Relaxed structures from a DFT study of interstitial Mn in MgZn7Se8 (F-43m)

They can include metastable forms and reference structures, such as a clean host or a free molecule. Learned potentials proposed many of the starting structures, and made any amorphous part.

A periodic cell (Mg4MnSe32Zn28, charge +3, net moment 2 μB), relaxed in HSE06:
65
Lattice="0 11.4043 0 -11.4043 0 0 0 0 11.4043" pbc="T T T"
Mg -11.401 0.005 0.005
Zn -0.005 5.703 0.001
Zn -5.703 11.4 0.001
Se -4.256 1.412 1.398
Se -1.413 4.259 1.402
Se -9.995 7.15 1.398
Se -4.259 7.146 1.436
Se -7.147 9.993 1.402
Se -9.94 1.466 1.465
Se -7.123 4.283 1.456
Se -1.462 9.944 1.451
Zn -8.549 0.002 2.847
Zn -11.403 2.857 2.846
Zn -2.719 5.694 2.848
Zn -0.014 8.548 2.842
Zn -5.712 8.686 2.849
Zn -2.857 11.391 2.841
Zn -5.693 2.7 2.852
Zn -8.706 5.712 2.852
Mn -5.706 5.701 2.887
Se -1.416 1.412 4.24
Se -1.455 7.179 4.246
Se -9.993 9.99 4.24
Se -4.227 9.951 4.246
Se -7.183 1.45 4.251
Se -9.956 4.223 4.251
Se -4.269 4.271 4.283
Se -7.135 7.137 4.283
Mg -5.698 0.003 5.675
Zn -8.564 2.842 5.713
Mg -11.402 5.708 5.674
Zn -2.845 8.56 5.71
Zn -0.002 11.403 5.71
Zn -2.684 2.681 5.866
Zn -5.705 5.7 5.885
Zn -8.724 8.72 5.865
Se -9.982 1.424 7.12
Se -7.152 4.253 7.148
Se -4.256 7.15 7.145
Se -1.425 9.981 7.119
Se -4.263 1.432 7.164
Se -1.431 4.265 7.156
Se -9.974 7.143 7.164
Se -7.141 9.975 7.156
Zn -8.557 0.013 8.562
Zn -11.393 2.848 8.562
Zn -5.698 2.846 8.553
Zn -8.559 5.708 8.553
Zn -2.844 5.696 8.553
Zn -5.709 8.561 8.553
Zn -0.013 8.562 8.563
Zn -2.844 11.392 8.563
Se -1.447 1.452 9.934
Se -4.212 4.213 9.913
Se -7.193 7.194 9.913
Se -9.954 9.959 9.934
Se -7.109 1.425 9.971
Se -9.981 4.297 9.971
Se -1.424 7.114 9.968
Se -4.292 9.982 9.968
Mg -5.693 5.712 11.227
Zn -8.653 2.752 11.288
Zn -2.774 8.631 11.305
Zn -2.834 2.835 11.387
Zn -8.57 8.572 11.387

A periodic cell (Mg4MnSe32Zn28, charge -1, net moment 2 μB), relaxed in HSE06:
65
Lattice="0 11.4043 0 -11.4043 0 0 0 0 11.4043" pbc="T T T"
Mg -0.028 0.042 0.025
Se -9.834 1.397 1.413
Se -7.172 4.276 1.441
Se -9.954 7.129 1.413
Se -4.293 7.197 1.442
Se -1.421 9.886 1.416
Se -7.121 9.953 1.405
Se -4.474 1.397 1.458
Se -1.459 4.536 1.451
Mn -2.303 2.388 2.304
Zn -11.306 2.79 2.789
Zn -8.56 5.704 2.846
Zn -11.395 8.525 2.833
Zn -2.819 11.33 2.816
Zn -8.497 11.379 2.846
Zn -5.786 2.871 2.874
Zn -2.897 5.83 2.892
Zn -5.72 8.566 2.857
Se -9.946 4.234 4.234
Se -4.251 9.942 4.246
Se -9.955 9.964 4.247
Se -7.177 1.451 4.284
Se -4.272 4.274 4.269
Se -7.128 7.123 4.274
Se -1.446 7.198 4.288
Se -1.463 1.397 4.473
Mg -5.691 0.004 5.688
Zn -8.564 2.858 5.707
Zn -5.707 5.701 5.703
Mg -0.004 5.688 5.677
Zn -8.549 8.541 5.696
Zn -2.863 8.566 5.715
Zn -11.343 11.35 5.725
Zn -2.877 2.872 5.787
Se -9.947 1.413 7.118
Se -7.129 4.279 7.125
Se -9.949 7.142 7.144
Se -4.279 7.122 7.125
Se -7.145 9.94 7.14
Se -1.411 9.951 7.117
Se -4.289 1.452 7.174
Se -1.445 4.277 7.171
Zn -11.388 2.837 8.506
Zn -5.704 8.541 8.543
Zn -8.548 11.384 8.543
Zn -2.851 11.379 8.494
Zn -5.713 2.858 8.562
Zn -8.556 5.697 8.551
Zn -2.852 5.703 8.558
Zn -11.396 8.55 8.551
Se -1.417 1.395 9.83
Se -7.123 1.412 9.943
Se -4.237 4.232 9.943
Se -7.149 7.142 9.945
Se -1.419 7.13 9.949
Se -4.253 9.962 9.95
Se -9.968 4.25 9.964
Se -9.96 9.957 9.955
Zn -2.79 2.788 11.305
Zn -5.728 11.351 11.339
Zn -8.508 2.838 11.385
Zn -11.357 5.732 11.352
Mg -5.681 5.688 11.403
Zn -8.555 8.55 11.39
Zn -2.84 8.525 11.39

A periodic cell (Mg4MnSe32Zn28, charge +3, net moment 4 μB), relaxed in HSE06:
65
Lattice="0 11.4043 0 -11.4043 0 0 0 0 11.4043" pbc="T T T"
Mg 0 0.001 -0.001
Se -4.25 1.413 1.401
Se -7.148 4.257 1.437
Se -1.406 4.259 1.402
Se -9.993 7.156 1.401
Se -4.249 7.156 1.448
Se -7.147 9.999 1.402
Se -9.941 1.465 1.467
Se -1.459 9.947 1.459
Zn -5.697 2.702 2.84
Zn -0.003 2.848 2.845
Zn -8.704 5.708 2.84
Zn -2.711 5.688 2.849
Zn -0.01 8.553 2.843
Zn -5.718 8.695 2.849
Zn -8.558 11.402 2.845
Zn -2.852 11.396 2.843
Mn -5.709 5.696 2.894
Se -1.412 1.419 4.258
Se -7.178 1.451 4.253
Se -9.955 4.228 4.253
Se -4.248 4.254 4.307
Se -7.152 7.158 4.307
Se -1.445 7.182 4.253
Se -9.987 9.993 4.258
Se -4.223 9.96 4.253
Mg -5.7 0.003 5.686
Zn -8.57 2.835 5.711
Mg -11.402 5.706 5.686
Zn -2.843 8.562 5.709
Zn -0.007 11.399 5.704
Zn -2.722 2.713 5.833
Zn -8.692 8.683 5.833
Zn -5.705 5.7 5.871
Se -9.979 1.427 7.128
Se -4.251 7.155 7.149
Se -1.421 9.984 7.128
Se -4.254 1.44 7.173
Se -7.15 4.256 7.15
Se -1.433 4.261 7.161
Se -9.966 7.152 7.173
Se -7.144 9.973 7.161
Zn -5.699 2.843 8.549
Zn -8.563 5.706 8.549
Zn -2.845 5.694 8.544
Zn -5.712 8.561 8.543
Zn -8.565 0.001 8.551
Zn 0 2.841 8.551
Zn -0.013 8.561 8.557
Zn -2.845 11.392 8.557
Se -1.446 1.453 9.938
Se -4.21 4.218 9.914
Se -7.187 7.196 9.914
Se -9.953 9.96 9.938
Se -7.111 1.425 9.97
Se -9.981 4.294 9.97
Se -1.421 7.119 9.973
Se -4.286 9.984 9.973
Mg -5.7 5.706 11.223
Zn -8.656 2.749 11.287
Zn -2.772 8.634 11.303
Zn -2.836 2.832 11.38
Zn -0.006 5.699 11.398
Zn -8.574 8.57 11.38
Zn -5.706 11.399 11.398

A periodic cell (Mg4MnSe32Zn28, charge +2, net moment 5 μB), relaxed in DD-RSH-CAM:
65
Lattice="0 11.4043 0 -11.4043 0 0 0 0 11.4043" pbc="T T T"
Mg -11.398 0.007 0.011
Se -4.25 1.408 1.397
Se -7.148 4.258 1.417
Se -1.405 4.251 1.401
Se -9.998 7.155 1.397
Se -4.25 7.155 1.428
Se -7.154 10.001 1.401
Se -1.452 9.953 1.447
Se -9.949 1.456 1.462
Zn -5.697 2.695 2.844
Zn -8.711 5.708 2.844
Zn -0.009 8.556 2.843
Zn -2.85 11.396 2.843
Zn -8.556 0.003 2.851
Zn -11.403 2.849 2.851
Mn -5.704 5.702 2.889
Zn -2.698 5.688 2.852
Zn -5.717 8.707 2.853
Se -7.173 1.436 4.268
Se -1.415 1.413 4.252
Se -9.969 4.232 4.268
Se -4.243 4.241 4.315
Se -7.165 7.163 4.316
Se -1.435 7.173 4.265
Se -9.993 9.991 4.251
Se -4.233 9.97 4.266
Mg -5.698 0.005 5.689
Zn -8.569 2.836 5.716
Mg -11.399 5.708 5.688
Zn -2.842 8.563 5.713
Zn -0.003 11.403 5.704
Zn -2.724 2.718 5.826
Zn -8.69 8.684 5.827
Zn -5.706 5.7 5.88
Se -9.982 1.425 7.128
Se -1.427 4.27 7.145
Se -7.137 9.98 7.146
Se -1.426 9.979 7.127
Se -4.268 1.43 7.158
Se -7.155 4.25 7.155
Se -9.975 7.137 7.158
Se -4.253 7.154 7.151
Zn -5.697 2.841 8.55
Zn -2.84 5.693 8.542
Zn -5.714 8.567 8.541
Zn -8.56 0.003 8.554
Zn 0.001 2.847 8.553
Zn -8.563 5.708 8.55
Zn -0.007 8.561 8.558
Zn -2.844 11.399 8.558
Se -1.436 1.439 9.949
Se -4.218 4.221 9.92
Se -7.183 7.186 9.92
Se -7.116 1.423 9.968
Se -9.983 4.291 9.968
Se -1.422 7.114 9.967
Se -9.966 9.969 9.95
Se -4.291 9.984 9.967
Mg -5.694 5.71 11.215
Zn -8.652 2.754 11.294
Zn -2.767 8.639 11.298
Zn -5.704 0 11.399
Zn -2.832 2.832 11.381
Zn -0.001 5.701 11.399
Zn -8.573 8.573 11.381

A periodic cell (Mg4MnSe32Zn28, charge +1, net moment 4 μB), relaxed in DD-RSH-CAM:
65
Lattice="0 11.4043 0 -11.4043 0 0 0 0 11.4043" pbc="T T T"
Zn -8.526 2.877 0.028
Mg -5.694 5.707 0.031
Zn -2.868 8.535 0.03
Se -4.352 1.466 1.366
Se -1.465 4.353 1.363
Se -9.936 7.053 1.369
Se -7.052 9.937 1.367
Se -7.15 4.252 1.488
Se -4.241 7.159 1.493
Se -9.977 1.424 1.55
Se -1.414 9.988 1.554
Zn -3.049 0.056 2.821
Zn -0.069 3.042 2.826
Zn -11.347 8.354 2.826
Zn -8.363 11.33 2.83
Zn -5.706 2.855 2.887
Zn -8.545 5.697 2.887
Zn -2.862 5.696 2.888
Zn -5.702 8.541 2.888
Mn -11.389 0.016 3.364
Se -1.682 1.667 4.132
Se -9.74 9.722 4.139
Se -7.146 1.446 4.278
Se -9.956 4.256 4.277
Se -4.299 4.294 4.304
Se -7.107 7.106 4.303
Se -1.453 7.138 4.281
Se -4.262 9.951 4.28
Mg -5.697 0.004 5.735
Zn -8.57 2.832 5.726
Mg -11.397 5.704 5.735
Zn -5.702 5.7 5.735
Zn -2.838 8.565 5.727
Zn -11.394 0.015 5.904
Zn -2.953 2.958 5.852
Zn -8.442 8.448 5.853
Se -7.137 4.267 7.13
Se -4.267 7.137 7.132
Se -4.27 1.444 7.214
Se -9.948 1.456 7.222
Se -1.436 4.275 7.212
Se -9.959 7.132 7.214
Se -7.126 9.967 7.212
Se -1.444 9.959 7.201
Zn -2.85 0.002 8.597
Zn -5.735 2.861 8.585
Zn -0.005 2.852 8.604
Zn -8.543 5.667 8.586
Zn -2.859 5.734 8.585
Zn -5.669 8.543 8.586
Zn -11.399 8.555 8.595
Zn -8.551 11.398 8.601
Se -7.152 1.432 10.009
Se -1.462 1.462 9.989
Se -9.972 4.251 10.011
Se -4.268 4.271 9.952
Se -7.133 7.133 9.953
Se -1.429 7.157 10.008
Se -9.94 9.941 9.989
Se -4.247 9.975 10.01
Mg -11.399 0.003 11.376
Zn -5.703 0.001 11.359
Zn -2.878 2.875 11.397
Zn -11.401 5.705 11.359
Zn -8.528 8.524 11.399

A periodic cell (Mg4MnSe32Zn28, net moment 3 μB), relaxed in DD-RSH-CAM with forces of up to 0.11 eV/Å left:
65
Lattice="0 11.4043 0 -11.4043 0 0 0 0 11.4043" pbc="T T T"
Zn -2.836 2.821 0.015
Zn -2.836 8.556 0.011
Mg -5.564 5.605 0.13
Zn -8.598 8.526 0.296
Se -4.29 1.423 1.418
Se -9.948 1.495 1.389
Se -1.419 4.278 1.406
Se -1.449 9.99 1.409
Se -7.145 4.212 1.478
Se -10.092 7.086 1.538
Se -4.194 7.167 1.496
Se -7.116 10.024 1.492
Zn -2.859 0.005 2.828
Zn -8.562 0.079 2.82
Zn -0.007 2.848 2.826
Zn -5.688 2.847 2.871
Zn -8.545 5.672 2.851
Zn -2.829 5.68 2.87
Zn -5.701 8.535 2.863
Zn -0.127 8.558 2.865
Se -10.098 10.08 4.142
Se -7.135 1.44 4.236
Se -1.459 1.456 4.245
Se -9.946 4.217 4.247
Se -4.224 9.932 4.242
Se -4.292 4.3 4.282
Se -7.149 7.128 4.277
Se -1.479 7.138 4.291
Zn -8.694 8.629 5.458
Mg -5.639 0.02 5.655
Zn -0.05 0.034 5.679
Zn -8.56 2.787 5.677
Zn -2.873 2.872 5.691
Mg -0.014 5.656 5.668
Zn -2.862 8.539 5.737
Zn -5.735 5.719 5.755
Se -7.371 10.134 6.906
Se -10.08 7.267 7.042
Se -10.067 1.477 7.109
Se -7.062 4.131 7.068
Se -1.46 4.25 7.144
Se -4.245 7.094 7.15
Se -1.463 10.028 7.116
Se -4.217 1.427 7.151
Zn -8.332 5.691 8.444
Zn -8.608 0.125 8.499
Mn -8.141 8.302 8.454
Zn -0.124 8.573 8.526
Zn -2.831 0.025 8.585
Zn -5.669 2.786 8.559
Zn -0.009 2.911 8.579
Zn -2.832 5.684 8.559
Zn -5.616 8.472 8.669
Se -4.226 4.213 9.947
Se -9.923 4.344 9.89
Se -9.887 9.881 9.934
Se -7.135 1.41 9.974
Se -1.409 1.455 9.966
Se -1.424 7.117 9.993
Se -4.233 9.998 10.011
Se -7.249 6.993 10.425
Zn -8.553 2.912 11.35
Zn -11.368 5.673 11.372
Mg -11.353 11.392 11.376
Zn -5.712 11.385 11.4

A periodic cell (Mg4MnSe32Zn28, charge -1, net moment 2 μB), relaxed in DD-RSH-CAM:
65
Lattice="0 11.4043 0 -11.4043 0 0 0 0 11.4043" pbc="T T T"
Mg -0.063 0.084 0.059
Se -9.776 1.372 1.391
Se -7.172 4.294 1.434
Se -1.456 4.632 1.446
Se -9.938 7.134 1.406
Se -4.311 7.211 1.434
Se -7.116 9.941 1.39
Se -1.416 9.856 1.411
Se -4.53 1.362 1.485
Mn -2.34 2.425 2.341
Zn -11.26 2.776 2.761
Zn -8.563 5.71 2.846
Zn -11.383 8.514 2.83
Zn -2.83 11.275 2.827
Zn -8.476 11.359 2.848
Zn -5.823 2.869 2.873
Zn -2.898 5.883 2.893
Zn -5.738 8.56 2.857
Se -9.936 4.242 4.238
Se -4.251 4.263 4.248
Se -7.186 1.446 4.302
Se -7.127 7.108 4.277
Se -1.438 7.211 4.306
Se -4.269 9.911 4.265
Se -9.951 9.957 4.256
Se -1.49 1.362 4.529
Zn -8.566 2.868 5.714
Mg -11.397 5.691 5.675
Zn -5.697 5.691 5.693
Zn -8.547 8.536 5.699
Zn -2.862 8.559 5.733
Zn -11.326 11.354 5.742
Mg -5.7 11.396 5.695
Zn -2.877 2.869 5.822
Se -9.933 1.415 7.123
Se -7.125 4.286 7.121
Se -9.95 7.144 7.149
Se -4.282 7.107 7.123
Se -1.394 9.94 7.111
Se -4.307 1.445 7.182
Se -1.438 4.295 7.169
Se -7.155 9.939 7.15
Zn -11.376 2.845 8.489
Zn -5.704 8.535 8.542
Zn -2.853 11.358 8.471
Zn -5.718 2.868 8.563
Zn -8.557 5.694 8.552
Zn -2.851 5.709 8.561
Zn -11.383 8.561 8.559
Zn -8.562 11.381 8.557
Se -1.395 1.371 9.77
Se -7.127 1.415 9.929
Se -4.241 4.24 9.934
Se -7.153 7.143 9.945
Se -1.41 7.134 9.935
Se -4.261 9.957 9.947
Se -9.972 4.255 9.968
Se -9.986 9.984 9.982
Zn -2.763 2.773 11.258
Zn -11.346 5.763 11.342
Zn -5.746 11.356 11.322
Zn -8.493 2.845 11.373
Mg -5.679 5.69 11.392
Zn -2.835 8.514 11.378
Zn -8.564 8.561 11.378

A periodic cell (Mg4MnSe32Zn28, charge -1, net moment 4 μB), relaxed in DD-RSH-CAM with forces of up to 0.14 eV/Å left:
65
Lattice="0 11.4043 0 -11.4043 0 0 0 0 11.4043" pbc="T T T"
Mg -0.376 0.613 0.373
Se -9.488 1.286 1.261
Se -7.098 4.32 1.438
Se -9.946 7.174 1.419
Se -4.29 7.239 1.418
Se -7.081 9.905 1.382
Se -1.475 4.643 1.468
Se -1.498 10 1.494
Se -4.457 1.271 1.634
Mn -2.161 2.239 2.162
Zn -11.122 2.639 2.45
Zn -8.604 5.674 2.839
Zn -11.396 8.589 2.819
Zn -5.769 2.885 2.907
Zn -2.893 5.909 2.888
Zn -5.801 8.463 2.852
Zn -8.374 11.324 2.885
Zn -3.054 11.104 3.047
Se -9.996 4.157 4.153
Se -7.14 1.458 4.317
Se -4.267 4.329 4.262
Se -7.199 7.075 4.307
Se -1.422 7.238 4.286
Se -9.938 9.99 4.251
Se -4.441 9.748 4.435
Se -1.644 1.266 4.456
Mg -11.374 5.688 5.601
Zn -8.553 2.897 5.666
Zn -5.725 5.702 5.721
Zn -8.587 8.54 5.733
Zn -11.36 11.378 5.714
Zn -2.913 2.886 5.765
Zn -2.856 8.464 5.795
Mg -5.786 11.381 5.782
Se -9.896 1.418 7.062
Se -4.322 1.458 7.137
Se -7.146 4.292 7.142
Se -1.442 4.318 7.095
Se -1.387 9.905 7.076
Se -9.995 7.137 7.156
Se -4.31 7.076 7.195
Se -7.233 9.932 7.229
Zn -11.307 2.919 8.383
Zn -2.889 11.324 8.371
Zn -5.67 2.898 8.55
Zn -8.569 5.731 8.564
Zn -2.844 5.673 8.6
Zn -5.737 8.54 8.583
Zn -11.35 8.625 8.613
Zn -8.666 11.361 8.661
Se -1.265 1.283 9.485
Se -7.068 1.418 9.89
Se -1.424 7.174 9.941
Se -4.256 9.99 9.935
Se -4.155 4.155 9.993
Se -9.984 4.287 9.98
Se -7.159 7.136 9.99
Se -10.128 10.086 10.124
Zn -2.45 2.636 11.122
Zn -8.386 2.921 11.302
Zn -8.616 8.624 11.345
Mg -5.603 5.687 11.369
Zn -11.387 5.798 11.383
Zn -2.823 8.59 11.391
Zn -5.72 11.379 11.356

A periodic cell (Mg4MnSe32Zn28, charge +3, net moment 2 μB), relaxed in DD-RSH-CAM:
65
Lattice="0 11.4043 0 -11.4043 0 0 0 0 11.4043" pbc="T T T"
Mg -11.401 0.004 0.005
Se -4.249 1.403 1.391
Se -7.135 4.271 1.437
Se -1.406 4.253 1.395
Se -4.257 7.148 1.43
Se -10.003 7.157 1.391
Se -1.456 9.95 1.441
Se -7.152 10 1.395
Se -9.949 1.457 1.454
Zn -8.555 0.003 2.85
Zn -11.402 2.851 2.85
Zn -0.012 8.556 2.846
Zn -2.85 11.394 2.846
Zn -5.686 2.695 2.853
Zn -8.71 5.719 2.852
Mn -5.707 5.698 2.89
Zn -2.71 5.682 2.858
Zn -5.724 8.696 2.857
Se -1.415 1.413 4.247
Se -9.993 9.99 4.247
Se -7.177 1.44 4.26
Se -9.965 4.228 4.26
Se -4.25 4.245 4.307
Se -7.161 7.155 4.307
Se -1.444 7.176 4.255
Se -4.23 9.962 4.255
Mg -5.697 0.004 5.684
Zn -8.566 2.839 5.717
Mg -11.402 5.708 5.684
Zn -2.841 8.564 5.714
Zn -0.002 11.403 5.704
Zn -2.721 2.717 5.829
Zn -8.688 8.684 5.829
Zn -5.704 5.7 5.876
Se -9.984 1.421 7.123
Se -1.425 4.263 7.147
Se -4.252 7.154 7.147
Se -7.143 9.98 7.147
Se -1.423 9.983 7.121
Se -4.261 1.428 7.157
Se -7.155 4.251 7.151
Se -9.977 7.144 7.157
Zn -2.84 5.694 8.547
Zn -5.712 8.565 8.547
Zn -8.552 0.012 8.564
Zn -5.695 2.843 8.551
Zn -11.393 2.854 8.564
Zn -8.563 5.71 8.552
Zn -0.013 8.558 8.564
Zn -2.847 11.393 8.564
Se -1.439 1.443 9.934
Se -4.214 4.218 9.914
Se -7.188 7.191 9.914
Se -9.963 9.966 9.934
Se -7.112 1.43 9.971
Se -9.976 4.293 9.971
Se -1.429 7.114 9.966
Se -4.291 9.977 9.966
Mg -5.697 5.709 11.224
Zn -8.634 2.772 11.317
Zn -2.783 8.623 11.32
Zn -2.83 2.833 11.385
Zn -0.004 5.703 11.403
Zn -8.573 8.575 11.385
Zn -5.702 11.401 11.403

A periodic cell (Mg4MnSe32Zn28, charge +3, net moment 4 μB), relaxed in DD-RSH-CAM:
65
Lattice="0 11.4043 0 -11.4043 0 0 0 0 11.4043" pbc="T T T"
Se -4.247 1.409 1.396
Se -7.152 4.254 1.42
Se -1.403 4.255 1.399
Se -9.997 7.159 1.396
Se -4.247 7.159 1.432
Se -7.151 10.003 1.399
Se -9.95 1.456 1.46
Se -1.449 9.956 1.452
Zn -5.699 2.689 2.84
Zn -0.003 2.844 2.845
Zn -8.716 5.707 2.84
Zn -0.01 8.556 2.842
Zn -8.562 11.403 2.845
Zn -2.849 11.396 2.842
Mn -5.707 5.699 2.89
Zn -2.697 5.688 2.851
Zn -5.718 8.709 2.851
Se -7.175 1.439 4.264
Se -1.414 1.421 4.26
Se -9.967 4.231 4.264
Se -4.244 4.246 4.315
Se -7.159 7.162 4.315
Se -1.434 7.18 4.265
Se -9.985 9.991 4.26
Se -4.226 9.972 4.265
Mg -5.699 0.004 5.689
Zn -8.573 2.832 5.712
Mg -11.402 5.706 5.69
Zn -2.841 8.565 5.711
Zn -0.007 11.398 5.7
Zn -2.733 2.726 5.824
Zn -8.679 8.672 5.824
Zn -5.705 5.7 5.887
Se -9.981 1.425 7.129
Se -1.419 9.986 7.13
Se -4.259 1.435 7.165
Se -7.154 4.251 7.155
Se -1.427 4.268 7.153
Se -9.97 7.146 7.165
Se -4.246 7.16 7.155
Se -7.138 9.979 7.153
Zn -5.7 2.838 8.549
Zn -8.567 5.705 8.549
Zn -2.841 5.694 8.543
Zn -5.712 8.565 8.543
Zn -8.561 0 8.55
Zn -0.001 2.845 8.55
Zn -0.012 8.558 8.557
Zn -2.847 11.393 8.557
Se -1.438 1.445 9.942
Se -4.215 4.223 9.918
Se -7.183 7.191 9.918
Se -9.96 9.968 9.943
Se -7.114 1.425 9.971
Se -9.981 4.292 9.971
Se -1.421 7.12 9.975
Se -4.285 9.984 9.975
Mg -5.701 5.705 11.216
Zn -8.649 2.756 11.297
Zn -2.774 8.632 11.308
Mg 0 0.002 11.402
Zn -2.834 2.829 11.377
Zn -0.006 5.698 11.394
Zn -8.576 8.571 11.377
Zn -5.707 11.399 11.394

A periodic cell (Mg4MnSe32Zn28, net moment 3 μB), relaxed in HSE06 with forces of up to 0.11 eV/Å left:
65
Lattice="0 11.4043 0 -11.4043 0 0 0 0 11.4043" pbc="T T T"
Zn -2.829 2.821 0.015
Mg -5.553 5.589 0.129
Zn -8.593 8.554 0.246
Se -4.29 1.422 1.415
Se -9.944 1.498 1.404
Se -1.418 4.283 1.405
Se -1.472 9.975 1.417
Se -7.16 4.212 1.482
Se -10.067 7.105 1.51
Se -4.197 7.175 1.506
Se -7.123 10.034 1.49
Zn -2.863 0.007 2.833
Zn -8.568 0.077 2.834
Zn -0.011 2.849 2.824
Zn -5.703 2.837 2.868
Zn -8.552 5.685 2.854
Zn -2.824 5.687 2.871
Zn -5.711 8.543 2.866
Zn -0.105 8.561 2.853
Se -1.454 1.452 4.246
Se -9.941 4.216 4.236
Se -4.224 9.929 4.236
Se -10.084 10.069 4.162
Se -7.149 1.45 4.251
Se -4.287 4.289 4.268
Se -7.152 7.136 4.276
Se -1.467 7.147 4.277
Zn -8.68 8.634 5.504
Mg -5.649 0.008 5.67
Zn -0.049 0.034 5.686
Zn -8.563 2.81 5.694
Zn -2.869 2.866 5.688
Mg -11.402 5.662 5.682
Zn -5.716 5.709 5.721
Zn -2.854 8.542 5.725
Se -7.334 10.079 6.98
Se -10.051 1.467 7.115
Se -7.083 4.188 7.08
Se -1.459 4.239 7.147
Se -4.231 7.084 7.125
Se -10.047 7.276 7.07
Se -1.469 10.03 7.118
Se -4.229 1.451 7.154
Zn -8.614 0.088 8.515
Zn -8.366 5.716 8.473
Mn -8.073 8.242 8.473
Zn -0.108 8.579 8.528
Zn -2.857 0.019 8.577
Zn -5.692 2.808 8.552
Zn -0.009 2.896 8.576
Zn -2.828 5.682 8.553
Zn -5.635 8.427 8.635
Se -4.215 4.202 9.934
Se -9.937 4.339 9.902
Se -9.9 9.881 9.931
Se -7.143 1.419 9.969
Se -1.43 1.45 9.954
Se -1.432 7.124 9.985
Se -4.275 9.979 9.981
Se -7.198 7.041 10.383
Zn -8.559 2.906 11.351
Zn -11.375 5.688 11.373
Zn -2.858 8.557 11.4
Mg -11.367 11.391 11.385
Zn -5.716 11.391 11.396

A periodic cell (Mg4MnSe32Zn28, charge +2, net moment 5 μB), relaxed in HSE06:
65
Lattice="0 11.4043 0 -11.4043 0 0 0 0 11.4043" pbc="T T T"
Se -4.291 1.448 1.4
Se -9.943 1.46 1.441
Se -1.445 4.293 1.401
Se -9.955 7.112 1.401
Se -7.111 9.958 1.4
Se -1.45 9.953 1.434
Se -7.16 4.243 1.457
Se -4.24 7.163 1.468
Zn -2.995 0.01 2.842
Zn -5.708 2.852 2.843
Zn -0.018 2.991 2.849
Zn -8.551 5.695 2.843
Zn -2.852 5.699 2.85
Zn -11.394 8.408 2.843
Zn -5.704 8.551 2.849
Zn -8.412 11.385 2.85
Mn 0 11.403 2.891
Se -7.155 1.477 4.248
Se -9.926 4.248 4.248
Se -1.453 1.452 4.31
Se -4.288 4.286 4.255
Se -7.116 7.114 4.256
Se -1.477 7.155 4.251
Se -4.248 9.926 4.251
Se -9.951 9.95 4.31
Mg -5.699 0.004 5.688
Zn -8.541 2.862 5.716
Mg -11.399 5.705 5.688
Zn -5.704 5.698 5.707
Zn -2.868 8.536 5.719
Zn -2.983 2.979 5.827
Zn -8.423 8.419 5.827
Zn -0.001 11.401 5.87
Se -9.956 1.447 7.146
Se -7.122 4.281 7.127
Se -4.283 7.12 7.127
Se -1.448 9.955 7.149
Se -4.266 1.452 7.171
Se -1.448 4.269 7.161
Se -9.952 7.137 7.171
Se -7.133 9.953 7.162
Zn -0.009 2.861 8.543
Zn -8.542 11.394 8.543
Zn -2.86 0.006 8.55
Zn -5.715 2.862 8.561
Zn -8.542 5.688 8.561
Zn -2.861 5.708 8.556
Zn -11.397 8.543 8.55
Zn -5.694 8.541 8.557
Se -1.486 1.49 9.916
Se -4.251 4.253 9.935
Se -7.151 7.152 9.935
Se -9.913 9.918 9.916
Se -7.124 1.408 9.968
Se -9.995 4.278 9.968
Se -1.407 7.122 9.969
Se -4.28 9.996 9.969
Mg -11.396 0.007 11.231
Zn -8.463 2.94 11.294
Zn -2.95 8.453 11.289
Zn -5.704 0 11.401
Zn -2.87 2.869 11.383
Zn -11.403 5.699 11.401
Mg -5.698 5.705 11.401
Zn -8.535 8.533 11.383

A periodic cell (Mg4MnSe32Zn28, charge +2, net moment 5 μB), relaxed in DD-RSH-CAM:
65
Lattice="0 11.4043 0 -11.4043 0 0 0 0 11.4043" pbc="T T T"
Se -9.946 1.457 1.43
Se -4.296 1.45 1.397
Se -7.153 4.25 1.449
Se -1.447 4.297 1.398
Se -9.953 7.107 1.397
Se -7.107 9.956 1.397
Se -1.446 9.957 1.424
Se -4.247 7.156 1.459
Zn -3.011 0.008 2.842
Zn -5.707 2.857 2.842
Zn -0.017 3.007 2.85
Zn -8.546 5.696 2.842
Zn -2.857 5.699 2.849
Zn -11.395 8.392 2.842
Zn -5.704 8.547 2.849
Mn 0.001 -0.001 2.887
Zn -8.396 11.386 2.85
Se -7.142 1.474 4.259
Se -1.454 1.451 4.311
Se -9.93 4.261 4.259
Se -4.288 4.284 4.259
Se -7.118 7.115 4.259
Se -1.473 7.142 4.262
Se -9.952 9.949 4.311
Se -4.261 9.93 4.262
Mg -5.699 0.004 5.693
Zn -8.54 2.864 5.718
Mg -11.399 5.705 5.693
Zn -5.704 5.698 5.706
Zn -2.869 8.534 5.721
Zn -2.971 2.968 5.816
Zn -8.435 8.432 5.816
Zn -0.001 11.401 5.886
Se -7.122 4.281 7.127
Se -4.284 7.119 7.127
Se -9.954 1.449 7.15
Se -4.27 1.446 7.163
Se -1.442 4.273 7.153
Se -9.957 7.133 7.163
Se -7.129 9.96 7.154
Se -1.451 9.952 7.153
Zn -0.008 2.865 8.544
Zn -8.538 11.395 8.543
Zn -2.864 0.005 8.551
Zn -5.714 2.861 8.56
Zn -8.543 5.689 8.56
Zn -2.858 5.707 8.554
Zn -11.398 8.54 8.552
Zn -5.695 8.543 8.555
Se -1.48 1.485 9.921
Se -4.258 4.261 9.941
Se -7.143 7.145 9.941
Se -9.918 9.924 9.921
Se -7.124 1.409 9.969
Se -9.994 4.278 9.97
Se -1.41 7.121 9.971
Se -4.281 9.993 9.972
Mg -11.396 0.008 11.222
Zn -8.468 2.935 11.301
Zn -2.941 8.462 11.299
Zn -5.703 0 11.396
Zn -2.871 2.87 11.382
Zn -11.403 5.699 11.396
Mg -5.698 5.705 11.401
Zn -8.534 8.532 11.382
